Compound & Symmetry & Functional & Result \\
\hline
intermetallic FeGaAl & I4mm & r2SCAN meta-GGA & αs (opaque sample) 48 %; visible light transmittance of a 10 nm film 19 %; average interband ε₂ between 800 and 2500 nm 16 \\
Tl2CeScSe4 (thallium cerium scandium selenide) & P2/m & HSE06 hybrid DFT & calculated minimum direct energy gap 1.61 eV \\
Ag3NbO4 (silver niobium oxide) & Pmn21 & r²SCAN shifted to the HSE06 gap & refractive index na at 589 nm 2.20; refractive index n along [010] at λ = 589 nm 2.17; refractive index at 589 nm for light polarized along c 2.19 \\
intermetallic NiPdAuIn & Pmmm & r2SCAN meta-GGA & lightness in the CIE L*a*b* color space 83; a* (CIELAB colour) 0.00; CIE 1976 b* coordinate 3; C* value in CIELAB color space 3 \\
intermetallic MnPt6Sn & P4/mmm & r2SCAN meta-GGA & absorptive part of the interband relative permittivity at 0.5 eV 41; absorptive part of the interband relative permittivity at 0.75 eV 33; absorptive part of the interband relative permittivity at 1 eV 28; absorptive part of the interband relative permittivity at 1.25 eV 31; absorptive part of the interband relative permittivity at 1.5 eV 35; absorptive part of the interband relative permittivity at 2 eV 31 \\
intermetallic Y2Pd9Sn & P4/mmm & r2SCAN meta-GGA & Vzz(Y) 0.51 ×10²¹ V/m²; asymmetry parameter of the electric field gradient at Y 0.00; Vzz(Sn) -2.39 ×10²¹ V/m²; asymmetry parameter of the electric field gradient at Sn 0.00 \\
BaMg2InGe (barium magnesium indium germanide) & I4mm & r2SCAN meta-GGA & absorptive part of the interband relative permittivity at 3 eV 12; absorptive part of the interband relative permittivity at 5 eV 5.4 \\
RbKCO3 & C2/c & r2SCAN meta-GGA & valence-band hole effective mass at an angle of 7° to a 4.5 m_0; b-axis hole effective mass 5.5 m_0 \\
V23C6 (vanadium carbide) & Fm-3m & r2SCAN meta-GGA & K 240 GPa \\
intermetallic CaLaCuAu & F-43m & r2SCAN meta-GGA & ħω_p (intraband, unscreened) 4.55 eV; lowest bulk plasmon energy 10.43 eV; localised surface plasmon Q factor (−ε1/ε2) for 633 nm light 0.18; αs (opaque sample) 41 %; visible light transmittance of a 10 nm film 42 %; average interband ε₂ between 800 and 2500 nm 28 \\
CsKLiBr3 (cesium potassium lithium bromide) & Cmcm & r²SCAN+rVV10 & ΔHf -1.90 eV per atom \\
V3Te4 (vanadium telluride) & C2/m & HSE06 hybrid DFT & calculated band gap Eg 0.00 eV \\
Nb4C2SbS & P-6m2 & r2SCAN meta-GGA & absorptive part of the interband relative permittivity at 3 eV 11; absorptive part of the interband relative permittivity at 5 eV 12 \\
AgSO4 & Pnma & r2SCAN meta-GGA & energy above the ground-state hull 0.0 meV atom⁻¹; cohesive energy of the solid 3.87 eV per atom; mass density 4.18 g/cm3 \\
PtAsTe4 & C2/m & r²SCAN+rVV10 & elastic stiffness constant C11 84.6 GPa; elastic stiffness constant C12 26.9 GPa; elastic stiffness constant C13 43.3 GPa; elastic stiffness constant C22 122 GPa; elastic stiffness constant C23 59.7 GPa; elastic stiffness constant C33 65.7 GPa \\
Nb2Ni3Zn & Fmmm & r2SCAN meta-GGA & optical absorption per unit volume of a small spherical particle in water between 400 and 700 nm 9.4 μm²/μm³; optical absorption per unit volume of a small spherical particle in water between 700 and 1350 nm 4.4 μm²/μm³ \\